Calculations on TiTaVCo3Sn2Bi [Cm] with hybrid DFT (HSE06) yield a calculated direct band gap of 1.49 eV.
Calculations on Lu2Sc2O6H2Se [R-3m] with vdW-DF-cx yield a density ρ of 6.48 g/cm^3 and an E_hull (compound itself excluded from the hull) of 61 meV/atom.
Calculations on Ga13Ni8Co16Fe10Nb [Pmm2] with DFT (r2SCAN) (remark: the magnetic order is undecided) yield a net magnetic moment μ of 1.2 μ_B/atom.
Calculations on TaSrRb2O3F3 [R3m] with DD-RSH-CAM with spin-orbit coupling yield a calculated VBM–CBM gap of 8.8 eV.
With DFT (r2SCAN), we obtain for calcium lanthanum nickel silicide (CaLaNi4Si4) [Cmmm] a bulk modulus of 115 GPa.
With r²SCAN+U, we obtain for strontium cobalt oxide (Sr3Co2O6) [C2/m] a formation energy per atom of -2.3 eV per atom.
Calculations on the (001) facet of vanadium boride (V3B4) [Immm] with DFT (r2SCAN) yield a work function Φ of 3.9 eV.
Calculations on MnP-type NiSi [Pnma] with r²SCAN with the RPA's correction yield an average E_f of a set of vacancies after RPA correction of 1.34 eV.
With r²SCAN+rVV10, we obtain for RbCsSiTe3 [P21/c] a degree of elongation of the equilibrium particle shape of 1.1, a degree of flatness of the equilibrium particle shape of 1.38, a proportion of the equilibrium particle surface occupied by the dominant facet type of 36 %, an area-weighted mean surface energy from the Wulff construction of 0.20 J m⁻², a formation energy of a 5 nm nanoparticle of -0.725 eV per atom and a Wulff shape sphericity Ψ of 0.89.
With DFT (r2SCAN), we obtain for the (10-1) surface of GeAs2O5 [P21] a specific surface energy of 0.1 J m⁻².
With a calculation of effective masses (r²SCAN on HSE06's structure, without spin-orbit coupling), we obtain for ordered Mg0.7Zn0.3O [Pmmn] an average hole effective mass of 1.99 m_0, a m_h* along the lightest direction of 0.74 m_0, a hole density-of-states effective mass of 5.37 m_0, a separation ΔE between the top valence band and the next lower band at the hole band edge of 0.09 eV, a minimum splitting between the top two valence bands near the VBM of 0.00 eV and a splitting between the spin-up and spin-down valence band maxima of 0.00 eV.
Calculations on the (0001) facet of aluminum titanium telluride (Al2TiTe4) [R3m] with r²SCAN+rVV10 yield an ionization energy of 3.2 eV.
Calculations on bismuth antimonide [R3m] with r²SCAN+D4 yield an atomic volume of 33 Å^3/atom.
Calculations on Li2LaCoH8 [P-3m1] with hybrid DFT (HSE06) yield a calculated VBM–CBM gap of 2.6 eV.
With DFT (r2SCAN), we obtain for Co3Ni [Pm-3n] a modulus of rigidity (G) of 45 GPa and a Young's modulus E of 125 GPa.
Calculations on CdGeAs2 [Pna21] with DFT (r2SCAN) yield a bulk modulus of 61 GPa. Experimentally, CdGeAs2 (I-42d) has a bulk modulus of 69.7 GPa.
Calculations on K4Ba(CN2)2S [I4/mmm] with DFT (r2SCAN) yield a bulk modulus of 44 GPa.
With DFT (r2SCAN), we obtain for Sr3Cl2F4 [I4/mmm] a density ρ of 4.07 g/cm^3, an E_hull (compound itself excluded from the hull) of 2 meV/atom and an E_coh per atom of 5.10 eV per atom.
Calculations on the (0001) facet of niobium nitride (Nb5N6) [P63/mcm] with DFT (r2SCAN) yield a work function Φ of 3.3 eV.
With DFT (r2SCAN), we obtain for Co8Nb5Ti3Li3Si8 [Amm2] a calculated VBM–CBM gap of 1.1 eV.
With DFT (r2SCAN), we obtain for the (010) facet of ordered Mg0.5Zn0.5SiN2 [Pc] an ionization energy of 5.0 eV.
Calculations on Ta2MoO6 [P2/m] with r²SCAN+U yield a maximum local magnetic moment of 1.85 μB, a volume magnetization μ_0M of 0.00 T and a lowest energy among non-FM spin configurations, referenced to FM of -11.7 meV per magnetic atom.
Calculations on sodium scandium zirconium nitride (NaScZr2N4) [R-3m] with DFT (r2SCAN) yield a bulk modulus of 152 GPa.
With DFT (r2SCAN), we obtain for tungsten aluminum silicide (W3AlSi) [P4/nmm] a density ρ of 13.50 g/cm^3, an E_hull (compound itself excluded from the hull) of 61 meV/atom, an E_coh per atom of 6.53 eV per atom and a DOS at the Fermi level of 0.36 per eV per atom.